Relaxed structures from a DFT study of an adlayer of Me-amd on Al/Ru-terminated RuAl(110)

They can include metastable forms and reference structures, such as a clean host or a free molecule. Learned potentials proposed many of the starting structures, and made any amorphous part.

A slab (Al56C16H36N8Ru56), relaxed in rev-vdW-DF2 with the first 56 atoms held:
172
Lattice="14.6617 0 0 -4.8872 12.0953 0 0 0 25" pbc="T T F"
Al 3.665 0 6
Al 10.996 0 6
Ru 1.222 0.864 6
Ru 8.553 0.864 6
Al 6.109 1.728 6
Al 13.44 1.728 6
Ru 3.665 2.592 6
Ru 10.996 2.592 6
Al 1.222 3.456 6
Al 8.553 3.456 6
Ru -1.222 4.32 6
Ru 6.109 4.32 6
Al 3.665 5.184 6
Al 10.996 5.184 6
Ru 1.222 6.048 6
Ru 8.553 6.048 6
Al -1.222 6.912 6
Al 6.109 6.912 6
Ru 3.665 7.776 6
Ru 10.996 7.776 6
Al 1.222 8.639 6
Al 8.553 8.639 6
Ru -1.222 9.503 6
Ru 6.109 9.503 6
Al -3.665 10.367 6
Al 3.665 10.367 6
Ru 1.222 11.231 6
Ru 8.553 11.231 6
Al 0 0 8.116
Al 7.331 0 8.116
Ru 4.887 0.864 8.116
Ru 12.218 0.864 8.116
Al 2.444 1.728 8.116
Al 9.774 1.728 8.116
Ru 0 2.592 8.116
Ru 7.331 2.592 8.116
Al 4.887 3.456 8.116
Al 12.218 3.456 8.116
Ru 2.444 4.32 8.116
Ru 9.774 4.32 8.116
Al 0 5.184 8.116
Al 7.331 5.184 8.116
Ru -2.444 6.048 8.116
Ru 4.887 6.048 8.116
Al 2.444 6.912 8.116
Al 9.774 6.912 8.116
Ru 0 7.776 8.116
Ru 7.331 7.776 8.116
Al -2.444 8.639 8.116
Al 4.887 8.639 8.116
Ru 2.444 9.503 8.116
Ru 9.774 9.503 8.116
Al 0 10.367 8.116
Al 7.331 10.367 8.116
Ru -2.444 11.231 8.116
Ru 4.887 11.231 8.116
Al 3.672 0.004 10.193
Ru 1.222 0.872 10.211
Ru 8.55 0.856 10.214
Al 6.102 1.724 10.193
Al 13.461 1.742 10.204
Ru 3.658 2.605 10.211
Ru 10.992 2.587 10.211
Al 8.563 3.461 10.223
Ru -1.219 4.321 10.211
Ru 6.101 4.321 10.211
Al 3.641 5.174 10.218
Ru 1.22 6.049 10.213
Ru 8.55 6.041 10.216
Al -1.242 6.901 10.207
Al 6.127 6.923 10.205
Ru 3.665 7.774 10.208
Ru 10.997 7.782 10.216
Al 1.246 8.652 10.217
Ru -1.214 9.501 10.21
Ru 6.11 9.506 10.211
Al -3.676 10.364 10.223
Ru 1.23 11.22 10.215
Ru 8.554 11.235 10.217
Al 6.086 12.084 10.205
Al 1.221 3.46 10.28
Al 10.995 5.182 10.266
Al 8.553 8.643 10.266
Al 3.665 10.365 10.281
Ru 12.218 0.865 12.248
Al 7.326 0.005 12.299
Ru 4.888 0.865 12.303
Al 2.452 1.717 12.287
Al 9.751 1.734 12.292
Ru 7.286 2.583 12.282
Al 12.241 3.44 12.254
Al 4.857 3.465 12.324
Al -0.02 5.202 12.271
Al 7.35 5.175 12.3
Ru 4.898 6.041 12.258
Al 2.444 6.911 12.287
Al 9.778 6.906 12.251
Ru -0.012 7.786 12.257
Al -2.461 8.645 12.298
Al 4.913 8.617 12.256
Al 0.032 10.359 12.321
Al 7.314 10.377 12.27
Ru -2.4 11.24 12.283
Al -4.862 12.086 12.294
Ru 12.193 6.025 12.449
Ru 7.359 7.79 12.447
Ru 9.739 9.482 12.447
Ru 0.019 2.603 12.456
Ru 2.402 4.298 12.473
Ru 9.814 4.333 12.452
Ru 2.491 9.52 12.475
Ru 4.872 11.214 12.454
N 0.214 2.796 14.519
N 2.148 4.114 14.535
N 10.071 4.487 14.518
N 12.016 5.795 14.506
N 7.617 7.909 14.502
N 9.567 9.21 14.51
N 2.824 9.598 14.531
N 4.756 10.917 14.51
H 11.188 0.217 14.679
H 12.983 1.929 14.702
H 8.199 3.574 14.732
H 3.669 5.532 14.735
H 5.718 7.062 14.709
H -1.099 7.189 14.694
H 0.96 8.677 14.735
H -3.563 10.62 14.723
C 1.231 3.378 15.178
C 11.1 5.061 15.162
C 8.656 8.465 15.153
C 3.852 10.176 15.171
C -0.797 2.109 15.332
C 9.083 3.782 15.346
C -1.601 6.437 15.316
C 6.61 7.226 15.326
C 10.587 9.869 15.337
C 5.797 11.571 15.313
C 3.155 4.793 15.361
C 1.833 8.899 15.36
H -0.831 5.71 15.642
H -0.442 1.121 15.687
H 9.469 2.808 15.704
H 3.922 4.089 15.736
H 6.959 6.233 15.668
H 2.221 7.935 15.742
H -3.306 9.155 15.69
H 6.568 10.851 15.652
H 13.551 2.707 16.206
H 8.768 4.38 16.221
H 2.702 5.319 16.221
H -2.012 6.946 16.207
H 6.317 7.823 16.209
H 1.498 9.514 16.215
H 10.146 10.379 16.213
H 5.382 12.094 16.194
C 8.81 8.225 16.642
C 1.358 3.173 16.675
C 11.246 4.848 16.656
C 3.999 9.977 16.666
H 8.392 7.253 16.93
H 9.865 8.238 16.937
H 0.944 2.206 16.978
H 2.407 3.199 16.988
H 10.869 3.863 16.952
H 12.293 4.912 16.969
H 3.609 9.001 16.975
H 5.048 10.031 16.975
H 0.824 3.956 17.24
H 10.681 5.602 17.231
H 8.292 8.997 17.238
H 3.446 10.748 17.229

A slab (Al56C16H36N8Ru56), relaxed in rev-vdW-DF2 with the first 56 atoms held:
172
Lattice="14.6617 0 0 -4.8872 12.0953 0 0 0 25" pbc="T T F"
Al 3.665 0 6
Al 10.996 0 6
Ru 1.222 0.864 6
Ru 8.553 0.864 6
Al 6.109 1.728 6
Al 13.44 1.728 6
Ru 3.665 2.592 6
Ru 10.996 2.592 6
Al 1.222 3.456 6
Al 8.553 3.456 6
Ru -1.222 4.32 6
Ru 6.109 4.32 6
Al 3.665 5.184 6
Al 10.996 5.184 6
Ru 1.222 6.048 6
Ru 8.553 6.048 6
Al -1.222 6.912 6
Al 6.109 6.912 6
Ru 3.665 7.776 6
Ru 10.996 7.776 6
Al 1.222 8.639 6
Al 8.553 8.639 6
Ru -1.222 9.503 6
Ru 6.109 9.503 6
Al -3.665 10.367 6
Al 3.665 10.367 6
Ru 1.222 11.231 6
Ru 8.553 11.231 6
Al 0 0 8.116
Al 7.331 0 8.116
Ru 4.887 0.864 8.116
Ru 12.218 0.864 8.116
Al 2.444 1.728 8.116
Al 9.774 1.728 8.116
Ru 0 2.592 8.116
Ru 7.331 2.592 8.116
Al 4.887 3.456 8.116
Al 12.218 3.456 8.116
Ru 2.444 4.32 8.116
Ru 9.774 4.32 8.116
Al 0 5.184 8.116
Al 7.331 5.184 8.116
Ru -2.444 6.048 8.116
Ru 4.887 6.048 8.116
Al 2.444 6.912 8.116
Al 9.774 6.912 8.116
Ru 0 7.776 8.116
Ru 7.331 7.776 8.116
Al -2.444 8.639 8.116
Al 4.887 8.639 8.116
Ru 2.444 9.503 8.116
Ru 9.774 9.503 8.116
Al 0 10.367 8.116
Al 7.331 10.367 8.116
Ru -2.444 11.231 8.116
Ru 4.887 11.231 8.116
Ru 1.22 0.858 10.216
Ru 8.553 0.866 10.213
Al 6.089 1.716 10.206
Al 13.457 1.739 10.205
Ru 3.666 2.598 10.216
Ru 10.995 2.59 10.21
Al 8.577 3.468 10.218
Ru -1.221 4.322 10.211
Ru 6.117 4.317 10.209
Al 3.655 5.18 10.222
Ru 8.561 6.037 10.214
Ru 1.222 6.051 10.214
Al -1.245 6.899 10.205
Al 6.116 6.915 10.193
Ru 3.668 7.785 10.211
Ru 10.994 7.768 10.213
Al 8.546 8.636 10.193
Al 1.244 8.653 10.204
Ru -1.224 9.5 10.214
Ru 6.101 9.515 10.213
Al -3.654 10.372 10.223
Ru 1.223 11.231 10.211
Ru 8.545 11.233 10.21
Al 6.084 12.084 10.218
Al 1.221 3.459 10.266
Al 10.996 5.18 10.281
Al 3.665 10.372 10.282
Al -1.222 12.093 10.267
Ru 0.002 7.774 12.247
Al 7.308 0.021 12.266
Ru 12.23 0.855 12.258
Al 2.445 1.724 12.251
Al 9.774 1.727 12.295
Ru 7.317 2.604 12.257
Al 12.241 3.433 12.257
Al 4.867 3.465 12.297
Al -0.02 5.194 12.27
Al 7.361 5.177 12.318
Ru 4.931 6.057 12.282
Al 2.47 6.901 12.283
Al 9.77 6.919 12.297
Ru 7.332 7.776 12.302
Al -2.467 8.646 12.291
Al 4.895 8.63 12.294
Ru 9.731 9.495 12.282
Al 0.024 10.351 12.264
Al 7.302 10.375 12.317
Al -4.868 12.087 12.3
Ru 4.861 0.844 12.45
Ru 0.027 2.607 12.447
Ru 2.406 4.3 12.446
Ru 9.819 4.338 12.475
Ru 12.201 6.03 12.454
Ru 2.462 9.518 12.455
Ru -2.404 11.246 12.451
Ru 4.843 11.212 12.476
N 4.658 0.649 14.509
N 0.277 2.738 14.503
N 2.217 4.055 14.51
N 10.131 4.442 14.532
N 12.071 5.752 14.512
N 2.635 9.733 14.516
N 4.557 11.069 14.537
N -2.159 11.412 14.517
H 13.05 1.864 14.702
H 6.196 2.054 14.68
H 8.26 3.534 14.73
H 3.74 5.476 14.71
H -1.053 7.153 14.683
H 1.099 8.326 14.661
H -4.005 10.445 14.72
H 6.399 12.04 14.716
C 1.304 3.314 15.155
C 11.158 5.021 15.173
C 3.56 10.446 15.182
C -1.15 12.016 15.166
C 5.672 1.335 15.322
C -0.729 2.054 15.327
C 3.216 4.745 15.338
C -1.556 6.412 15.317
C 1.643 9.012 15.323
C -3.138 10.694 15.344
C 9.124 3.772 15.363
C 5.571 11.733 15.366
H 6.43 0.63 15.716
H -0.368 1.074 15.693
H 3.978 4.047 15.734
H -0.785 5.695 15.663
H -2.728 9.742 15.732
H 9.501 2.817 15.778
H 0.899 9.696 15.775
H 10.061 0.55 15.85
H 2.111 8.414 16.127
H 5.973 11.062 16.146
H 5.228 1.89 16.169
H -1.043 2.663 16.194
H 8.779 4.41 16.195
H 2.752 5.284 16.184
H -1.976 6.937 16.194
H -3.489 11.301 16.199
C 1.436 3.106 16.651
C 11.293 4.835 16.671
C 3.478 10.545 16.692
C -1.04 11.848 16.669
H 1.042 2.128 16.95
H 2.483 3.159 16.969
H 10.893 3.865 16.987
H 12.341 4.883 16.986
H 2.445 10.458 17.045
H -1.356 10.843 16.974
H -0.015 11.997 17.021
H 3.876 11.5 17.051
H 3.204 0.473 17.204
H 0.881 3.872 17.221
H 10.744 5.616 17.224
H 4.062 9.742 17.173

A slab (Al56C16H36N8Ru56), relaxed in rev-vdW-DF2 with the first 56 atoms held:
172
Lattice="14.6617 0 0 -4.8872 12.0953 0 0 0 25" pbc="T T F"
Al 3.665 0 6
Al 10.996 0 6
Ru 1.222 0.864 6
Ru 8.553 0.864 6
Al 6.109 1.728 6
Al 13.44 1.728 6
Ru 3.665 2.592 6
Ru 10.996 2.592 6
Al 1.222 3.456 6
Al 8.553 3.456 6
Ru -1.222 4.32 6
Ru 6.109 4.32 6
Al 3.665 5.184 6
Al 10.996 5.184 6
Ru 1.222 6.048 6
Ru 8.553 6.048 6
Al -1.222 6.912 6
Al 6.109 6.912 6
Ru 3.665 7.776 6
Ru 10.996 7.776 6
Al 1.222 8.639 6
Al 8.553 8.639 6
Ru -1.222 9.503 6
Ru 6.109 9.503 6
Al -3.665 10.367 6
Al 3.665 10.367 6
Ru 1.222 11.231 6
Ru 8.553 11.231 6
Al 0 0 8.116
Al 7.331 0 8.116
Ru 4.887 0.864 8.116
Ru 12.218 0.864 8.116
Al 2.444 1.728 8.116
Al 9.774 1.728 8.116
Ru 0 2.592 8.116
Ru 7.331 2.592 8.116
Al 4.887 3.456 8.116
Al 12.218 3.456 8.116
Ru 2.444 4.32 8.116
Ru 9.774 4.32 8.116
Al 0 5.184 8.116
Al 7.331 5.184 8.116
Ru -2.444 6.048 8.116
Ru 4.887 6.048 8.116
Al 2.444 6.912 8.116
Al 9.774 6.912 8.116
Ru 0 7.776 8.116
Ru 7.331 7.776 8.116
Al -2.444 8.639 8.116
Al 4.887 8.639 8.116
Ru 2.444 9.503 8.116
Ru 9.774 9.503 8.116
Al 0 10.367 8.116
Al 7.331 10.367 8.116
Ru -2.444 11.231 8.116
Ru 4.887 11.231 8.116
Al 3.677 0.005 10.224
Ru 1.215 0.866 10.21
Ru 8.553 0.863 10.21
Al 13.415 1.716 10.217
Ru 3.663 2.585 10.217
Ru 10.995 2.593 10.21
Al 8.533 3.444 10.206
Al 1.24 3.467 10.206
Ru -1.222 4.319 10.211
Ru 6.11 4.326 10.216
Al 11.021 5.194 10.218
Ru 1.221 6.048 10.212
Ru 8.561 6.045 10.21
Al 6.099 6.908 10.222
Ru 3.667 7.78 10.212
Ru 11.004 7.763 10.213
Al 1.199 8.627 10.205
Al 8.56 8.643 10.194
Ru -1.221 9.497 10.213
Ru 6.112 9.513 10.211
Al -3.672 10.363 10.193
Al 3.688 10.381 10.204
Ru 1.219 11.227 10.216
Ru 8.545 11.243 10.213
Al 10.996 0.004 10.281
Al 6.108 1.725 10.267
Al 3.666 5.186 10.265
Al -1.221 6.909 10.28
Ru 2.447 9.499 12.247
Al 14.631 0.009 12.32
Al 2.461 1.722 12.3
Al 9.749 1.749 12.265
Ru 0.011 2.584 12.257
Al 4.888 3.454 12.252
Al 12.218 3.454 12.286
Ru 9.761 4.329 12.257
Al 0.021 5.164 12.263
Al 7.31 5.193 12.297
Al 2.426 6.921 12.26
Al 9.806 6.904 12.324
Ru 7.376 7.786 12.282
Al -2.449 8.648 12.291
Al 4.914 8.63 12.284
Ru 9.776 9.505 12.303
Al -0.022 10.373 12.3
Al 7.338 10.36 12.295
Ru -2.487 11.224 12.282
Al 2.466 12.08 12.264
Ru 7.304 2.572 12.449
Ru 2.471 4.337 12.447
Ru 4.85 6.029 12.446
Ru 12.171 0.846 12.474
Ru 4.926 0.88 12.452
Ru -2.401 6.068 12.472
Ru -0.018 7.761 12.458
Ru 4.906 11.245 12.455
N 11.866 0.734 14.533
N 5.161 1.065 14.518
N 7.094 2.391 14.508
N 2.703 4.495 14.503
N 4.651 5.799 14.51
N -2.123 6.209 14.532
N -0.173 7.505 14.519
N 5.064 11.482 14.516
H 3.31 0.105 14.716
H 13.695 1.727 14.716
H 0.814 3.617 14.686
H 8.636 3.793 14.677
H 10.972 4.838 14.712
H 6.204 7.191 14.7
H 1.713 8.392 14.67
H 3.514 10.09 14.656
C 10.87 0.11 15.18
C 6.167 1.673 15.167
C 3.723 5.081 15.158
C -1.174 6.899 15.181
C 4.166 0.371 15.347
C 8.106 3.08 15.321
C 1.675 3.846 15.328
C 5.651 6.49 15.337
C 0.88 8.124 15.333
C 4.068 10.764 15.322
C 12.857 1.434 15.36
C 11.536 5.524 15.357
H 8.859 2.376 15.726
H 12.441 2.358 15.807
H 2.028 2.889 15.757
H 6.388 5.786 15.768
H 10.811 6.235 15.798
H 0.535 9.056 15.82
H -0.318 11.523 15.766
H 3.333 11.452 15.783
H 1.265 7.438 16.11
H 4.535 10.153 16.117
H 13.252 0.793 16.169
H 3.803 0.999 16.181
H 7.659 3.643 16.161
H 1.329 4.499 16.151
H 11.997 4.934 16.17
H 5.184 7.064 16.159
C 10.788 0.224 16.689
C 6.265 1.529 16.674
C 3.824 4.919 16.662
C -1.241 7.002 16.691
H 5.914 0.542 16.998
H 11.116 1.213 17.028
H 7.294 1.65 17.026
H 3.4 3.962 16.988
H 4.865 4.958 16.997
H -2.28 7.037 17.037
H 9.77 0.064 17.055
H -0.738 7.902 17.058
H 5.646 2.282 17.192
H 3.278 5.719 17.192
H -0.762 6.131 17.174
H 6.551 11.573 17.177

A slab (Al56C16H36N8Ru56), relaxed in rev-vdW-DF2 with the first 56 atoms held:
172
Lattice="14.6617 0 0 -4.8872 12.0953 0 0 0 25" pbc="T T F"
Al 3.665 0 6
Al 10.996 0 6
Ru 1.222 0.864 6
Ru 8.553 0.864 6
Al 6.109 1.728 6
Al 13.44 1.728 6
Ru 3.665 2.592 6
Ru 10.996 2.592 6
Al 1.222 3.456 6
Al 8.553 3.456 6
Ru -1.222 4.32 6
Ru 6.109 4.32 6
Al 3.665 5.184 6
Al 10.996 5.184 6
Ru 1.222 6.048 6
Ru 8.553 6.048 6
Al -1.222 6.912 6
Al 6.109 6.912 6
Ru 3.665 7.776 6
Ru 10.996 7.776 6
Al 1.222 8.639 6
Al 8.553 8.639 6
Ru -1.222 9.503 6
Ru 6.109 9.503 6
Al -3.665 10.367 6
Al 3.665 10.367 6
Ru 1.222 11.231 6
Ru 8.553 11.231 6
Al 0 0 8.116
Al 7.331 0 8.116
Ru 4.887 0.864 8.116
Ru 12.218 0.864 8.116
Al 2.444 1.728 8.116
Al 9.774 1.728 8.116
Ru 0 2.592 8.116
Ru 7.331 2.592 8.116
Al 4.887 3.456 8.116
Al 12.218 3.456 8.116
Ru 2.444 4.32 8.116
Ru 9.774 4.32 8.116
Al 0 5.184 8.116
Al 7.331 5.184 8.116
Ru -2.444 6.048 8.116
Ru 4.887 6.048 8.116
Al 2.444 6.912 8.116
Al 9.774 6.912 8.116
Ru 0 7.776 8.116
Ru 7.331 7.776 8.116
Al -2.444 8.639 8.116
Al 4.887 8.639 8.116
Ru 2.444 9.503 8.116
Ru 9.774 9.503 8.116
Al 0 10.367 8.116
Al 7.331 10.367 8.116
Ru -2.444 11.231 8.116
Ru 4.887 11.231 8.116
Ru 1.224 0.868 10.214
Ru 8.561 0.853 10.213
Al 6.116 1.731 10.193
Al 13.418 1.715 10.204
Ru 3.667 2.601 10.213
Ru 10.995 2.583 10.213
Al 1.244 3.469 10.204
Al 8.546 3.452 10.193
Ru -1.224 4.316 10.214
Ru 6.101 4.331 10.213
Al 11.007 5.188 10.222
Ru 1.223 6.047 10.21
Ru 8.544 6.05 10.208
Al 6.084 6.9 10.218
Ru 3.666 7.777 10.213
Ru 10.997 7.77 10.217
Al 1.203 8.628 10.206
Al 8.572 8.651 10.206
Ru -1.222 9.508 10.217
Ru 6.109 9.501 10.213
Al 3.69 10.379 10.218
Ru 1.23 11.229 10.208
Ru 8.552 11.232 10.21
Al -1.232 12.091 10.223
Al 3.665 5.188 10.282
Al -1.221 6.909 10.266
Al -3.666 10.37 10.266
Al 6.109 12.091 10.282
Ru 0 2.592 12.247
Al 14.639 0.013 12.264
Ru 4.933 0.871 12.282
Al 2.47 1.717 12.289
Al 9.768 1.737 12.296
Ru 7.331 2.592 12.302
Al 4.894 3.447 12.296
Al 12.192 3.466 12.289
Ru 9.729 4.312 12.282
Al 0.023 5.17 12.264
Al 7.301 5.191 12.318
Al 2.419 6.934 12.266
Al 9.794 6.902 12.29
Ru 7.344 7.763 12.257
Al -2.444 8.639 12.258
Al 4.887 8.639 12.295
Ru 2.43 9.515 12.257
Al 7.355 10.345 12.266
Al -0.02 10.376 12.291
Al 2.474 12.088 12.318
Ru -2.403 6.063 12.448
Ru -0.027 7.756 12.448
Ru 9.801 9.522 12.448
Ru -2.484 11.216 12.448
Ru 12.201 0.849 12.454
Ru 2.461 4.335 12.454
Ru 4.841 6.028 12.477
Ru 4.933 11.251 12.477
N 12.049 0.61 14.515
N 2.614 4.572 14.515
N 4.54 5.902 14.536
N -2.177 6.253 14.513
N -0.248 7.586 14.506
N 10.022 9.692 14.506
N -2.711 11.025 14.514
N 5.236 11.375 14.537
H 13.589 2.012 14.663
H 1.072 3.173 14.663
H 10.648 5.265 14.699
H 6.383 6.867 14.722
H 8.465 8.307 14.661
H 1.31 8.97 14.662
H 3.393 10.409 14.722
H -0.875 12.016 14.699
C 3.534 5.29 15.18
C -1.183 6.878 15.165
C -3.704 10.399 15.165
C 6.242 11.987 15.18
C 13.057 1.311 15.32
C 1.605 3.872 15.32
C 11.486 5.562 15.34
C 0.746 8.298 15.321
C 9.03 8.978 15.321
C -1.713 11.716 15.341
C 5.547 6.574 15.367
C 4.23 10.703 15.367
H 13.81 0.614 15.739
H 0.855 4.569 15.741
H 2.764 0.543 15.795
H 11.896 4.639 15.793
H 5.148 7.496 15.832
H 1.473 7.605 15.787
H 8.303 9.67 15.788
H 4.629 9.78 15.832
H 12.606 1.889 16.147
H 2.057 3.291 16.146
H 11.093 6.208 16.147
H 9.499 8.365 16.112
H 0.277 8.91 16.114
H -1.318 11.071 16.146
H 5.937 5.914 16.162
H 3.839 11.362 16.162
C 3.44 5.414 16.688
C -1.115 6.772 16.676
C -3.772 10.503 16.676
C 6.339 11.863 16.687
H 2.407 5.311 17.037
H -1.457 5.789 17.019
H 3.816 6.384 17.031
H -0.097 6.922 17.049
H 9.873 10.352 17.049
H 5.956 10.896 17.032
H -3.429 11.486 17.02
H 7.373 11.957 17.034
H 10.635 0.553 17.189
H 4.038 4.633 17.188
H -1.759 7.528 17.159
H -3.126 9.747 17.157

A slab (Al56C20H45N10Ru56), relaxed in rev-vdW-DF2 with the first 56 atoms held:
187
Lattice="14.6617 0 0 -4.8872 12.0953 0 0 0 25" pbc="T T F"
Al 3.665 0 6
Al 10.996 0 6
Ru 1.222 0.864 6
Ru 8.553 0.864 6
Al 6.109 1.728 6
Al 13.44 1.728 6
Ru 3.665 2.592 6
Ru 10.996 2.592 6
Al 1.222 3.456 6
Al 8.553 3.456 6
Ru -1.222 4.32 6
Ru 6.109 4.32 6
Al 3.665 5.184 6
Al 10.996 5.184 6
Ru 1.222 6.048 6
Ru 8.553 6.048 6
Al -1.222 6.912 6
Al 6.109 6.912 6
Ru 3.665 7.776 6
Ru 10.996 7.776 6
Al 1.222 8.639 6
Al 8.553 8.639 6
Ru -1.222 9.503 6
Ru 6.109 9.503 6
Al -3.665 10.367 6
Al 3.665 10.367 6
Ru 1.222 11.231 6
Ru 8.553 11.231 6
Al 0 0 8.116
Al 7.331 0 8.116
Ru 4.887 0.864 8.116
Ru 12.218 0.864 8.116
Al 2.444 1.728 8.116
Al 9.774 1.728 8.116
Ru 0 2.592 8.116
Ru 7.331 2.592 8.116
Al 4.887 3.456 8.116
Al 12.218 3.456 8.116
Ru 2.444 4.32 8.116
Ru 9.774 4.32 8.116
Al 0 5.184 8.116
Al 7.331 5.184 8.116
Ru -2.444 6.048 8.116
Ru 4.887 6.048 8.116
Al 2.444 6.912 8.116
Al 9.774 6.912 8.116
Ru 0 7.776 8.116
Ru 7.331 7.776 8.116
Al -2.444 8.639 8.116
Al 4.887 8.639 8.116
Ru 2.444 9.503 8.116
Ru 9.774 9.503 8.116
Al 0 10.367 8.116
Al 7.331 10.367 8.116
Ru -2.444 11.231 8.116
Ru 4.887 11.231 8.116
Al 3.655 0.005 10.151
Ru 8.541 0.849 10.239
Ru 1.202 0.866 10.192
Al 13.452 1.746 10.202
Ru 3.653 2.605 10.217
Ru 10.986 2.59 10.209
Ru -1.225 4.324 10.208
Ru 6.103 4.325 10.208
Al 3.64 5.171 10.217
Ru 1.222 6.047 10.201
Ru 8.563 6.037 10.218
Al -1.228 6.909 10.199
Al 6.137 6.91 10.195
Ru 3.676 7.761 10.199
Ru 11.011 7.776 10.211
Al 1.262 8.655 10.211
Ru -1.196 9.512 10.244
Ru 6.131 9.494 10.193
Al -3.687 10.348 10.213
Ru 8.555 11.234 10.205
Al 6.09 12.085 10.185
Al 6.088 1.736 10.254
Al 8.543 3.449 10.268
Al 1.209 3.46 10.275
Al 10.995 5.175 10.26
Al 8.573 8.635 10.265
Al 3.682 10.355 10.272
Ru 1.23 11.239 10.3
Ru 12.208 0.849 12.236
Al 2.349 1.741 12.25
Al 9.794 6.905 12.247
Al 4.961 8.598 12.233
Al 7.371 10.338 12.243
Ru -2.436 11.229 12.212
Al 9.753 1.752 12.284
Al 12.237 3.436 12.257
Al 4.835 3.512 12.286
Al 7.355 5.105 12.282
Al -0.012 5.228 12.254
Ru 4.905 6.052 12.256
Al 2.435 6.883 12.275
Ru -0.008 7.845 12.251
Al -2.46 8.649 12.307
Al -4.878 12.079 12.288
Ru 4.679 0.935 12.384
Ru 7.221 2.527 12.393
Ru -2.436 6.045 12.41
Ru 7.367 7.743 12.423
Ru 4.975 11.172 12.432
Al 2.578 12.009 12.371
Ru -0.012 2.619 12.468
Ru 2.385 4.301 12.47
Ru 9.86 4.36 12.471
Ru 2.57 9.446 12.459
Ru 9.741 9.455 12.482
Al 0.155 10.418 12.479
N 7.017 0.945 13.96
N 0.094 11.703 14.092
C 5.61 0.864 14.248
N 0.206 2.809 14.532
N 2.106 4.184 14.539
N 10.135 4.668 14.533
N 12.126 5.9 14.473
N 7.561 7.83 14.485
N 9.467 9.191 14.539
N 2.908 9.569 14.512
N 4.921 10.767 14.472
H -0.93 7.232 14.587
H 11.401 0.009 14.669
H 13.016 1.861 14.717
H 3.546 5.684 14.722
H 5.667 6.963 14.652
H -1.442 10.424 14.737
H 8.255 3.804 14.789
H 0.98 8.814 14.78
H -3.788 10.704 14.797
H 8.895 1.001 14.905
C -0.975 11.371 15.049
H 3.119 0.04 15.114
C 4.003 10.041 15.133
C 7.833 0.987 15.18
C 1.198 3.435 15.187
C 11.186 5.226 15.155
C -1.461 6.53 15.248
C 8.569 8.41 15.159
H 4.027 1.953 15.265
H 5.612 2.747 15.273
C 6.561 7.103 15.277
C 6.024 11.323 15.267
C 5.106 1.774 15.356
C -0.783 2.099 15.352
C 9.123 4.07 15.403
C 3.029 4.967 15.37
C 1.899 8.931 15.366
C 10.418 9.906 15.393
H 6.79 10.558 15.501
H -0.719 5.788 15.605
H 6.914 6.096 15.57
H -0.387 1.14 15.742
H 2.211 7.921 15.694
H -3.427 9.246 15.747
H 7.635 0.091 15.799
H 7.617 1.879 15.786
H 3.804 4.338 15.847
H 9.489 3.143 15.881
H -1.843 7.1 16.116
H -0.539 11.222 16.055
H 13.526 2.708 16.205
H 8.796 4.763 16.201
H 2.499 5.529 16.161
H 6.263 7.653 16.187
H 5.675 11.781 16.211
H 1.669 9.537 16.261
H 9.93 10.366 16.272
H 5.306 1.356 16.361
C 8.706 8.161 16.649
C 4.204 9.73 16.603
C 1.303 3.273 16.691
C 11.327 5.064 16.657
H 3.813 8.735 16.849
H 8.315 7.175 16.921
H 5.263 9.749 16.876
H 0.978 2.273 17.001
H 2.332 3.414 17.039
H 10.946 4.09 16.985
H 12.373 5.134 16.971
H 9.756 8.204 16.96
H 0.671 4.004 17.225
H 10.762 5.837 17.206
H 8.157 8.911 17.245
H 3.682 10.457 17.249
